Relaxed structures from a DFT study of F at the Σ13 (431)[-111] symmetric tilt grain boundary in fcc Cu

They can include metastable forms and reference structures, such as a clean host or a free molecule. Learned potentials proposed many of the starting structures, and made any amorphous part.

A bicrystal and its third vector (Cu203F), relaxed in r2SCAN:
204
Lattice="8.2576 5.2632 -0.0011 -2.0644 10.5264 -0.0009 -0.0017 -0.0024 24.3953" pbc="T T T"
Cu -0.008 1.451 0
Cu 4.1 2.834 0
Cu 1.8 4.195 -0.001
Cu 4.054 5.261 -0.001
Cu 2.059 6.715 0.001
Cu -0.024 8.094 0
Cu 6.165 8.097 0
Cu 3.864 9.46 -0.001
Cu -0.075 10.525 -0.001
Cu 6.117 10.527 0
Cu 4.122 11.983 -0.001
Cu 5.928 14.722 -0.001
Cu 0.019 5.759 1.169
Cu 6.211 5.763 1.168
Cu 2.083 11.028 1.166
Cu 2.091 2.026 1.321
Cu 4.157 7.29 1.323
Cu 6.22 12.554 1.319
Cu -0.047 3.343 1.594
Cu 2.022 8.609 1.594
Cu 4.084 13.875 1.592
Cu 4.133 4.707 2.219
Cu 0.003 9.96 2.214
Cu 6.194 9.958 2.214
Cu 0.051 0.896 2.395
Cu 2.117 6.164 2.397
Cu 4.18 11.43 2.394
Cu 0.012 7.595 2.752
Cu 6.204 7.591 2.768
Cu 2.078 12.866 2.754
Cu 2.031 3.756 3.071
Cu 4.093 9.02 3.074
Cu 6.157 14.28 3.071
Cu 0.015 5.142 3.518
Cu 6.209 5.151 3.523
Cu 2.08 10.414 3.514
Cu 2.084 1.337 3.804
Cu 4.147 6.603 3.817
Cu 6.21 11.86 3.803
Cu -0.002 2.725 4.142
Cu 2.062 7.994 4.14
Cu 4.126 13.261 4.142
Cu 4.116 4.142 4.573
Cu -0.015 9.395 4.564
Cu 6.177 9.391 4.569
Cu 0.01 0.303 4.863
Cu 2.075 5.568 4.868
Cu 4.136 10.837 4.864
Cu 0.007 6.98 5.21
Cu 6.201 6.978 5.25
Cu 2.074 12.256 5.214
Cu 2.052 3.138 5.571
Cu 4.112 8.404 5.573
Cu 6.178 13.659 5.566
Cu -0.009 4.534 5.941
Cu 2.056 9.812 5.934
Cu 6.189 4.55 5.952
Cu 4.132 5.986 6.282
Cu -0.002 11.246 6.255
Cu 6.188 11.234 6.257
Cu 0 2.116 6.637
Cu 2.067 7.39 6.624
Cu 4.132 12.66 6.637
Cu 4.117 3.552 6.994
Cu -0.017 8.799 6.978
Cu 6.168 8.79 7
Cu 2.051 4.959 7.336
Cu 4.107 10.228 7.334
Cu 6.179 15.48 7.326
Cu 0.003 6.382 7.626
Cu 2.07 11.662 7.631
Cu 6.205 6.374 7.718
Cu 2.053 2.538 8.048
Cu 6.188 13.045 8.042
Cu 4.115 7.802 8.061
Cu -0.042 3.914 8.395
Cu 6.175 3.935 8.42
Cu 2.034 9.192 8.385
Cu 4.116 5.392 8.713
Cu -0.024 10.646 8.669
Cu 6.162 10.637 8.681
Cu 2.076 6.777 9.117
Cu 4.16 12.046 9.142
Cu 0.008 1.487 9.155
Cu 4.122 2.939 9.443
Cu -0.02 8.193 9.432
Cu 6.157 8.159 9.485
Cu 1.985 4.375 9.787
Cu 4.062 9.631 9.795
Cu 6.15 14.858 9.77
Cu -0.027 5.838 9.982
Cu 2.059 11.087 9.975
Cu 6.156 5.745 10.141
Cu 2.124 1.941 10.539
Cu 4.116 7.192 10.599
Cu 6.216 12.468 10.613
Cu -0.04 3.272 10.862
Cu 2.005 8.518 10.873
Cu 4.079 13.809 10.913
Cu 4.041 4.754 11.041
Cu -0.038 10.037 11.02
Cu 6.143 10.059 11.026
Cu 0.503 1.164 12.194
Cu 2.021 3.784 12.197
Cu 0.045 5.282 12.2
F 6.717 5.875 12.199
Cu 2.305 6.328 12.189
Cu 0.009 7.707 12.196
Cu 6.136 7.847 12.196
Cu 4.073 9.112 12.197
Cu 2.097 10.554 12.201
Cu 4.355 11.632 12.185
Cu 2.076 12.981 12.193
Cu 6.187 14.359 12.197
Cu 4.036 4.75 13.354
Cu -0.041 10.035 13.377
Cu 6.139 10.057 13.369
Cu -0.042 3.269 13.534
Cu 2.002 8.513 13.522
Cu 4.077 13.803 13.477
Cu 4.111 7.188 13.792
Cu 6.212 12.464 13.776
Cu 2.121 1.938 13.853
Cu 6.151 5.74 14.252
Cu -0.033 5.833 14.419
Cu 2.054 11.082 14.422
Cu 1.98 4.371 14.608
Cu 4.057 9.626 14.6
Cu 6.147 14.853 14.624
Cu 6.153 8.155 14.908
Cu 4.119 2.935 14.951
Cu -0.024 8.189 14.963
Cu 0.004 1.483 15.241
Cu 4.156 12.042 15.25
Cu 2.071 6.774 15.279
Cu 4.112 5.388 15.68
Cu -0.029 10.642 15.724
Cu 6.156 10.633 15.714
Cu -0.047 3.909 16.002
Cu 2.029 9.187 16.012
Cu 4.107 14.458 15.972
Cu 2.049 2.534 16.346
Cu 4.11 7.798 16.332
Cu 6.184 13.04 16.352
Cu 6.201 6.37 16.675
Cu -0.001 6.378 16.772
Cu 2.066 11.658 16.763
Cu 2.047 4.955 17.058
Cu 4.102 10.224 17.06
Cu 6.175 15.475 17.068
Cu 4.113 3.548 17.4
Cu -0.021 8.795 17.418
Cu 6.163 8.785 17.394
Cu -0.004 2.111 17.759
Cu 2.063 7.386 17.773
Cu 4.128 12.656 17.755
Cu 4.128 5.982 18.112
Cu -0.006 11.242 18.137
Cu 6.184 11.23 18.137
Cu 6.185 4.546 18.442
Cu -0.013 4.529 18.455
Cu 2.051 9.808 18.463
Cu 2.048 3.133 18.823
Cu 4.108 8.4 18.821
Cu 6.174 13.654 18.828
Cu 6.197 6.973 19.144
Cu 0.003 6.976 19.187
Cu 2.07 12.252 19.179
Cu 0.006 0.299 19.533
Cu 2.071 5.564 19.528
Cu 4.132 10.833 19.529
Cu 4.112 4.138 19.821
Cu -0.019 9.391 19.833
Cu 6.172 9.386 19.825
Cu -0.006 2.72 20.254
Cu 2.058 7.989 20.257
Cu 4.123 13.257 20.25
Cu 2.08 1.332 20.591
Cu 4.143 6.598 20.577
Cu 6.206 11.856 20.592
Cu 0.011 5.138 20.879
Cu 6.205 5.147 20.871
Cu 2.076 10.409 20.882
Cu 2.027 3.752 21.323
Cu 4.089 9.015 21.32
Cu 6.153 14.276 21.323
Cu 0.008 7.59 21.644
Cu 6.2 7.587 21.626
Cu 2.074 12.861 21.639
Cu 0.047 0.892 22.002
Cu 2.113 6.159 21.999
Cu 4.176 11.426 21.999
Cu 4.129 4.702 22.175
Cu -0.001 9.956 22.183
Cu 6.19 9.953 22.18
Cu -0.051 3.338 22.802
Cu 2.018 8.605 22.803
Cu 4.08 13.87 22.801
Cu 2.087 2.021 23.073
Cu 4.153 7.286 23.071
Cu 6.216 12.549 23.075
Cu 0.015 5.754 23.228
Cu 6.207 5.759 23.226
Cu 2.079 11.024 23.226

A bicrystal and its third vector (Cu67F), relaxed in r2SCAN:
68
Lattice="6.1932 0 -0.0027 2.0644 5.2632 -0.002 -0.0108 -0.0052 24.3338" pbc="T T T"
Cu 6.173 1.47 0
Cu 4.096 2.849 0.007
Cu 1.784 4.208 0.025
Cu 4.13 0.501 1.167
Cu 2.084 2.033 1.322
Cu 6.141 3.345 1.603
Cu 4.121 4.688 2.204
Cu 6.236 0.891 2.387
Cu 4.135 2.324 2.767
Cu 2.023 3.75 3.073
Cu 6.201 5.142 3.516
Cu 2.079 1.327 3.799
Cu 6.187 2.721 4.137
Cu 4.114 4.125 4.561
Cu 6.201 0.302 4.854
Cu 4.135 1.708 5.238
Cu 2.048 3.13 5.554
Cu 6.186 4.537 5.941
Cu 2.065 0.707 6.254
Cu 6.191 2.12 6.624
Cu 4.114 3.529 6.985
Cu 2.054 4.957 7.309
Cu 4.139 1.103 7.692
Cu 2.053 2.526 8.011
Cu 6.163 3.92 8.399
Cu 2.053 0.119 8.676
Cu 6.198 1.493 9.126
Cu 4.117 2.901 9.449
Cu 2.008 4.343 9.73
Cu 4.095 0.49 10.103
Cu 2.074 1.956 10.5
Cu 6.136 3.304 10.871
Cu 4.036 4.778 11
F 4.62 0.611 12.169
Cu 0.479 1.179 12.168
Cu 4.096 2.591 12.166
Cu 2.002 3.804 12.167
Cu 4.035 4.776 13.334
Cu 6.135 3.303 13.462
Cu 2.072 1.954 13.833
Cu 4.093 0.488 14.231
Cu 2.006 4.342 14.604
Cu 4.114 2.899 14.884
Cu 6.195 1.491 15.208
Cu 2.05 0.117 15.657
Cu 6.16 3.918 15.934
Cu 2.05 2.524 16.322
Cu 4.136 1.101 16.641
Cu 2.051 4.955 17.024
Cu 4.11 3.526 17.347
Cu 6.187 2.119 17.71
Cu 2.061 0.706 18.079
Cu 6.182 4.536 18.392
Cu 2.043 3.128 18.779
Cu 4.13 1.706 19.096
Cu 6.197 0.301 19.48
Cu 4.109 4.122 19.769
Cu 6.181 2.72 20.199
Cu 2.074 1.327 20.534
Cu 6.198 5.14 20.817
Cu 2.018 3.748 21.261
Cu 4.128 2.322 21.569
Cu 6.23 0.89 21.947
Cu 4.119 4.687 22.119
Cu 6.133 3.344 22.739
Cu 2.072 2.034 23.016
Cu 4.12 0.499 23.166
Cu 1.957 0.011 24.327
